Calculated properties

## cubic scandium tin tantalum oxide (ScSn2TaO6) (space group Fm-3m)
BEEF-vdW results
V/N: 13.8 A^3/atom

## monoclinic Y3ScPt4Ag4 intermetallic (space group Cm), under uniaxial strain of +3.6% in the [100] direction
rMS-RPBEl results
near-Fermi-level density of states (DOS, window half-width ≈ 0.4 eV): 0.459 states/eV per atom